Calculated properties

CuLaSc₂ (space group P4mm) | WC | density of states N(E) averaged over approximately EF ± 0.2 eV 1.659 states/eV per atom | mean carrier speed at the Fermi energy 2.050 10⁵ m/s
Be₃CdS₂Se₂ (space group R3m) | r2SCAN | calculated min. direct gap 1.706 eV